{"formula": "L10 MnAl", "xc": "DFT-r2SCAN", "largest atomic moment [μB]": 3.16, "magnetisation [T]": 0.00, "size of the spin polarisation at Fermi level [%]": 0.0, "lead of parallel spins over the best other order [meV per magnetic atom]": -48, "measured": "MnAl (L1_0, P4/mmm): saturation magnetisation = 0.704 T (298 K); MnAl (τ, P4/mmm): ordered moment = 1.94 μB (for Mn)"}
{"formula": "B4 Co1 Y1", "sg": "Cmmm", "xc": "DFT-r2SCAN", "largest atomic moment [μB]": 0.88, "magnetisation [T]": 0.00, "size of the spin polarisation at Fermi level [%]": 0.0, "lead of parallel spins over the best other order [meV per magnetic atom]": -12}
{"formula": "Cr1 F2", "sg": "Pca21", "xc": "r2SCAN+U+rVV10", "largest atomic moment [μB]": 3.11, "magnetisation [T]": 1.21, "lead of parallel spins over the best other order [meV per magnetic atom]": 3, "measured": "Cr1 F2 (distorted rutile, P21/c): ordered moment = 3.96 μB (for Cr)"}
{"formula": "Fe1 Na2 O3", "sg": "Fdd2", "xc": "r2SCAN+U", "largest atomic moment [μB]": 3.95, "magnetisation [T]": 0.00, "lead of parallel spins over the best other order [meV per magnetic atom]": -12}
{"formula": "In1 Lu1 Ru2", "sg": "Fm-3m", "xc": "DFT-r2SCAN", "largest atomic moment [μB]": 0.18, "magnetisation [T]": 0.06, "size of the spin polarisation at Fermi level [%]": 15, "lead of parallel spins over the best other order [meV per magnetic atom]": 1}
{"formula": "Br3 Mn1 Rb1", "sg": "Pm-3m", "xc": "DFT-r2SCAN", "largest atomic moment [μB]": 4.44, "magnetisation [T]": 0.00, "lead of parallel spins over the best other order [meV per magnetic atom]": -62, "measured": "Br3 Mn1 Rb1 (CsNiCl3 type, P63/mmc): ordered moment = 3.6 μB (for Mn, extrapolated to 0 K, neutron diffraction)"}
{"formula": "La2 O7 Sr1 Ti2", "sg": "I4/mmm", "xc": "DFT-r2SCAN", "remark": "the magnetic order is undecided", "largest atomic moment [μB]": 0.42, "magnetisation [T]": 0.00, "size of the spin polarisation at Fermi level [%]": 0.0, "lead of parallel spins over the best other order [meV per magnetic atom]": -1}
{"formula": "Co2O(PO4)", "sg": "C2/c", "xc": "r2SCAN+U", "largest atomic moment [μB]": 2.93, "magnetisation [T]": 0.00, "lead of parallel spins over the best other order [meV per magnetic atom]": -112}
{"formula": "Al1 Ca1 Ir1 O5", "sg": "C2/c", "xc": "DFT-r2SCAN", "largest atomic moment [μB]": 0.73, "magnetisation [T]": 0.00, "lead of parallel spins over the best other order [meV per magnetic atom]": -75}
{"formula": "Fe2 Mn2 P1 Si1", "sg": "P21/m", "xc": "DFT-r2SCAN", "remark": "the magnetic order is undecided", "largest atomic moment [μB]": 3.27, "magnetisation [T]": 1.48, "size of the spin polarisation at Fermi level [%]": 44, "lead of parallel spins over the best other order [meV per magnetic atom]": 2}
{"formula": "Mg3 Mn2 Na5 Se10", "sg": "C2/m", "xc": "DFT-PBEsol", "remark": "the magnetic order is undecided", "largest atomic moment [μB]": 2.90, "magnetisation [T]": 0.16, "size of the spin polarisation at Fermi level [%]": 1, "lead of parallel spins over the best other order [meV per magnetic atom]": 2}
{"formula": "Ce1 In4 Pt1", "sg": "Cmcm", "xc": "DFT-r2SCAN", "largest atomic moment [μB]": 1.05, "size of the spin polarisation at Fermi level [%]": 0.0}